DFT results

Task: estimate the PBEsol result for a homoepitaxial Al adatom on Al(111) under 3% biaxial compressive strain (remark: the same calculation in r2SCAN+rVV10 missed its lab check on metal adatoms).
Answer: adsorption energy from the free atom (negative if bound) -2.746 eV